Computed values

We ran HSE06+D3 on InBiF$_8$ (#5) and found that its computed minimum direct energy gap is 3.60 eV, its computed E$_g$^SOC is 3.62 eV, its density ρ is 5.23 g/cc and its formation energy ΔE$_{cp}$ relative to the most competing phases is 41 meV atom⁻¹.
We ran r²SCAN on PdCu3 (P63/mmc) and found that its shear modulus of elasticity is 46 GPa and its Young modulus is 125 GPa.
When wurtzite BP is calculated with HSE06 with spin-orbit coupling, the computed E$_g$ is 1.7 eV. When BP (sphalerite) is measured, the band gap is 2.1 eV (298 K, approximate).
When SnAl$_3$CuAs$_4$Se (#1) is calculated with r2SCANh, the computed minimum direct energy gap is 1.49 eV, the computed E$_g$^SOC is 1.45 eV, the density ρ is 4.56 g/cc and the formation energy ΔE$_{cp}$ relative to the most competing phases is 77 meV atom⁻¹.
When AgVMoTeO8 (P21/c) is calculated with r²SCAN, the average volume per atom is 14 Å³ per atom.
We ran r²SCAN on Pr2CoRu3Si4 (P-4m2, no. 115) and found that its average volume per atom is 17 Å³ per atom.
We ran r2SCAN+rVV10 on Ga$_2$TlLi$_3$O$_6$ (#7) and found that its net magnetization is 0.0 Bohr magnetons per atom.
We ran r2SCAN+rVV10 on AlRh$_2$Ni$_2$NaKSi$_3$ (#99) and found that its net magnetization is 0.0 Bohr magnetons per atom.
We ran r²SCAN on the (010) surface of Sc3Zr2Ni5Sn5 (Imm2) (no spin) and found that its workfunction is 3.9 eV.
We ran r²SCAN on HfSi2N4 (R-3m) and found that its net magnetization is 0.0 Bohr magnetons per atom.
We ran HSE on AgMgPS4 (Pc) and found that its computed E$_g$ is 3.0 eV.
When Ni$_2$Zr$_4$N (#227) is calculated with r²SCAN, the density ρ is 7.29 g/cc, the formation energy ΔE$_{cp}$ relative to the most competing phases is 37 meV atom⁻¹, the cohesive energy per atom is 6.11 eV atom⁻¹ and the electronic density of states at the Fermi level N(E$_F$) is 0.63 per eV per atom.
When MnAc$_3$Si$_5$ (#189) is calculated with r²SCAN, the shear modulus of elasticity is 55 GPa and the Young modulus is 134 GPa.
When Cu$_2$Si$_7$O$_{15}$ (#4) is calculated with r²SCAN, the average volume per atom is 13 Å³ per atom.
We ran r²SCAN on Pb$_2$SiO$_5$ (#15) and found that its net magnetization is 0.0 Bohr magnetons per atom.
We ran r²SCAN on Rh$_4$Ca$_3$Ge$_{13}$ (#223) and found that its bulk modulus is 97 GPa.
When AlTaO3 (Cm) is calculated with r2SCANh, the computed minimum direct energy gap is 2.73 eV, the computed E$_g$^SOC is 2.42 eV, the density ρ is 8.16 g/cc and the formation energy ΔE$_{cp}$ relative to the most competing phases is 72 meV atom⁻¹.
When ReNaN$_2$ (#194) (elements: metals) is calculated with r²SCAN, the formation energy of the most stable exchange antisite pair is 10.90 eV.
When TaSnBaNaO$_6$(001) (#129) is calculated with r²SCAN (remark: may be polar), the γ$_{surf}$ is 1.3 J/m².
We ran r²SCAN on GaS(0001) (#166) and found that its IP is 6.2 eV. When GaS (P63/mmc) is measured, the ionisation energy is 6.5 eV.
We ran r²SCAN on Ga$_3$Zr (#221) and found that its density ρ is 7.29 g/cc, its formation energy ΔE$_{cp}$ relative to the most competing phases is 40 meV atom⁻¹, its cohesive energy per atom is 4.03 eV atom⁻¹ and its electronic density of states at the Fermi level N(E$_F$) is 0.36 per eV per atom.
We ran G0W0 with the Bethe-Salpeter equation (from r2SCAN) on kyawthuite (BiSbO4) (C2/c) and found that its computed optical gap E$_{opt}$ from G_0W_0 plus the Bethe-Salpeter equation is 4.22 eV, its lowest zero-momentum exciton energy E$_X$ (G0W0/BSE) is 4.28 eV and its computed binding energy of the exciton associated with the optical gap is 0.42 eV.
When Co$_9$Fe$_3$Nb$_2$P$_7$ (#174) is calculated with r²SCAN, the bulk modulus is 239 GPa.
When the (100) surface of Ca2Lu3GaSi2O12 (I41/acd) is calculated with r²SCAN (remark: may be polar), the γ$_{surf}$ is 1.7 J/m².